r²SCAN+rVV10 run on orthorhombic perovskite scandium aluminate finished: total magnetic moment per atom = 0.00 μ_B/atom